Formula & Space group & Case & Method & Result \\
\hline
Al₂WO₆ & P4₂/mnm & (110) facet & r²SCAN & specific surface energy 1.00 J/m² \\
BaNi₄F₁₂ & Im3̄ & - & r²SCAN & G 47 GPa; Young's modulus E 107 GPa \\
Sc₄ZrC₂N₃ & R3̄m & - & r²SCAN & ΔEf -1.55 eV/atom \\
rock-salt TaC & Fm-3m & spin-orbit: if heavy & the Boltzmann equation for a metal (r2SCAN, scaled by Ziman's formula, with PBEsol's spin-orbit correction) & electrical resistivity due to phonon scattering at 77 K in the Ziman approximation, using r2SCAN with any correction for spin-orbit interaction 3.33 μΩ·cm \\
ZnZrO₃ & R3̄c & - & r2SCAN+rVV10 & G 81 GPa; Young's modulus E 214 GPa \\
Mg₃Zn₃Mn₂Mo₇ON₁₄ & P3m1 & - & r²SCAN & energy of the lowest non-ferromagnetic order relative to the ferromagnetic state -198 meV per magnetic atom \\
ScTiBe₂Ge₂ & P3̄m1 & - & r²SCAN & net spin moment 0.00 Bohr magnetons per atom \\
SrCaPt₂Cd & Pnma & - & r²SCAN & ρ(300 K) for 8 nm × 8 nm wire from r2SCAN 49.6 μΩ·cm \\